- ζ-diniobium pentoxide, interstitial Mg atom (Mg_i): DD-RSH-CAM (remark: a lower state may be missing; this method missed its lab check on levels) emission width at 300 K (hole capture at charge +1) 0.71 eV
- am-InGaZnO4, Zn atom (neighbours O at 1.92, 2.07, 2.12 and 2.18 Å; H at 1.97 Å; nearest metal Ga at 3.19 Å; 1.97 Å from the defect) at interstitial H (charge 0; as H on metal; nearest metals Zn at 2.0 Å, Ga at 2.5 Å, Zn at 2.6 Å, Ga at 2.8 Å and Ga at 3.2 Å): HSE06 on r2SCAN geometries (remark: a learned potential made the glass; the structure isn't a minimum in HSE06; this form is never the stable one in HSE06) net s spin on the atom (in its PAW sphere) -0.002 electrons, net p spin on the atom (in its PAW sphere) 0.002 electrons, net d spin on the atom (in its PAW sphere) 0.018 electrons
- bare Co(0001), ordered monolayer of the phosphonic acid C8H19O3P (R-PO(OH)2 → RPO3* + H2, R = octyl), 3.81 molecules per nm², 1 per cell: BEEF-vdW on rev-vdW-DF2 geometries (remark: this kind of calculation missed its lab check; such changes were mostly too negative) change in work function on coating -0.61 eV
- amorphous InZnO_x (In/Zn = 5/1), O atom (neighbours In at 2.05 Å (which has 4 O), In at 2.07 Å (5 O), In at 2.11 Å (5 O); 2.75 Å from the defect) at an O vacancy (charge 0; the missing O was bonded to 3 In; nearest metals In at 1.9 Å, In at 2.5 Å, In at 2.5 Å, In at 3.1 Å and In at 3.3 Å): LAK on r2SCAN geometries (remark: such values missed their lab check; a learned potential made the glass; it may ionize in a larger cell) quadrupole coupling C_Q of ¹⁷O 4.43 MHz, field-gradient asymmetry η 0.14
- MgSiO3 in non-crystalline form, one H2 molecule, at one supercell's bottleneck, ringed by 1 Mg, 4 Si and 5 O atoms and centred 1.74 Å from the nearest atom of the empty host, with a closest H–O contact of 2.10 Å: r2SCAN on r2SCAN+rVV10 geometries (remark: not checked against measurements; a learned potential made the glass) barrier to permeation (highest point of the easiest path through the glass, relative to the free gas) 1.42 eV, barrier to diffusion (highest point of the easiest path through the glass, relative to the lowest site) 1.45 eV
- bare (111) face of platinum, reaction HfCpCl3 → C5H4Cl3Hf* + H* (by C-H scission; HfCpCl3 = trichloro(cyclopentadienyl)hafnium), 1.07 nm² surface unit cell, gas-phase pressure of 10 Pa: transition-state theory on optB88-vdW//r2SCAN+rVV10 (remark: r2SCAN+rVV10 missed its lab check on sticking probabilities; its electronic state is in doubt; with estimated vibrations) log10 of the rate constant of the reaction from the adsorbed state in s⁻¹ (250 °C) 5.7
- gallium mononitride, substitutional As impurity at the Ga site (AsGa), neutral point defects, number density 1·10²⁰ cm⁻³: PBEsol (partly with r2SCAN force constants) + T-matrix and Boltzmann transport (remark: the same calculation in r2SCAN missed its lab check) mean phonon-defect scattering rate from the mass change alone (1 THz) 0.00028 ns⁻¹, mean phonon-defect scattering rate from the mass change alone (1.5 THz) 0.0015 ns⁻¹, mean phonon-defect scattering rate from the mass change alone (2 THz) 0.0050 ns⁻¹, mean phonon-defect scattering rate from the mass change alone (3 THz) 0.034 ns⁻¹, mean phonon-defect scattering rate from the mass change alone (4 THz) 0.24 ns⁻¹, mean phonon-defect scattering rate from the mass change alone (6 THz) 0.68 ns⁻¹
- dissociation of adsorbed CN into C* and N* on Ru(0001): optB88-vdW//rev-vdW-DF2 (remark: not checked against measurements) reaction energy (each species adsorbed separately) -0.90 eV
- In-Ga-Zn oxide (amorphous, 1:1:2 metal atomic ratio), O atom (bonded to 2 In and 2 Zn; 3.79 Å from the defect) at interstitial H (charge -1; as a hydroxyl; nearest metals Zn at 2.4 Å, Zn at 2.4 Å, Zn at 2.5 Å, Ga at 2.8 Å and In at 3.0 Å): HSE06 on r2SCAN geometries (remark: such values missed their lab check; a learned potential made the glass; it may ionize in a larger cell; metals trap two of the electrons, and in HSE06 such forms are almost never as stable as charge +1) quadrupole coupling C_Q of ¹⁷O -2.06 MHz
- gas-phase MgCl⁺ production via e⁻ + MgCl(NH2) → MgCl⁺ + NH2 + 2e⁻: r2SCAN-D4//ωB97X-D3(BJ) (remark: not checked against measurements) thermochemical threshold energy at 0 K 11.09 eV
- amorphous InZnO_x (In/Zn = 2/1), Zn atom (neighbours O at 1.90, 1.92 and 2.00 Å; H at 1.76 Å; nearest metal Zn at 3.13 Å; 1.76 Å from the defect) at an O vacancy holding one H (charge +1; as H on metal; the missing O was bonded to 3 In and 1 Zn; nearest metals Zn at 2.2 Å, In at 2.2 Å, In at 2.3 Å, In at 2.3 Å and Zn at 3.4 Å): DFT (r2SCAN) (remark: not checked against measurements; a learned potential made the glass; without the cell's charged background, about 0.2 eV higher per unit of positive charge; with the core hole its sign may differ) initial-state Zn 1s binding-energy shift (relative to its element's mean in the defect-free film) 0.47 eV, initial-state Zn 1s binding-energy shift (relative to the same atom without the defect) 0.39 eV
- bare α-Al2O3(0001), C atom (bonded to 2 H, C and Al; C-C 1.54 Å, C-Al 2.00 Å) of intact adsorbed AlEt3, coverage 0.73 per nm²: PBEsol ΔSCF on r2SCAN+rVV10 geometries (remark: its lab check passed, but had no case like this; at best metastable, as a reacted form is lower) core-level C 1s binding energy (from the vacuum level of the adsorbate-free surface, calibrated to one measured line) 288.36 eV
- first intermediate in the aqueous cleavage of the Si-N bond of Si(NH2)2(OH)-NHSiH3 (a cluster model of silicon nitride) by HF2⁻ with NH4⁺, 3 further explicit waters, etchant at 1 mol/L, its parts already together, associative path; at this point: adduct: B3LYP-D4/C-PCM Si-N distance (bond to the leaving group) 1.737 Å, Si-F distance (new bond) 1.720 Å, angle between the new bond and the bond to the leaving group 90 degrees
- Sr-doped tetragonal (P42/nmc) ZrO2 with Sr on 3.12% of cation sites and compensating vacancies on 1.56% of O sites, epitaxially strained to the (111) plane of the polar phase at +3% biaxial strain, in its own lowest-energy orientation, single Zr31SrO63 SQS: DFT (r2SCAN) (remark: not checked against measurements; the tetragonal cell is distorted, and is tetragonal only on average) mean optical permittivity 4.89
- amorphous SiO2 with 4.1 OH per nm², Mo(CO)6 adsorbed on a full inhibitor layer of bis(dimethylamino)dimethylsilane (bound by SiMe2(NMe2)2 + H* → SiC4H12N* + C2H7N; 2.1 per nm²), 1.45 nm² cell: rev-vdW-DF2//r2SCAN+rVV10 (remark: not checked against measurements; one patch of a glass that a learned potential made; the slab has a lower form) molecular adsorption energy (negative if bound) -0.45 eV
- interstitial O at the coincidence interface of Si-terminated NiSi2(111) with Si-terminated 3C-SiC(111), one solute atom per 1.13 nm², matched at 9:13 surface cells, rotated by 13.9°, SiC strained by 2.9% and 2.9%: DFT (r2SCAN) (remark: this method missed its lab check; an idealized interface, with no sites tried inside the SiC; the conductor would break within itself first) Rice-Wang change in the work of separation per solute atom (negative if embrittling) (solute on the NiSi2 fracture surface) 0.88 eV, change in the work of separation per area (solute on the NiSi2 fracture surface) 0.12 J/m²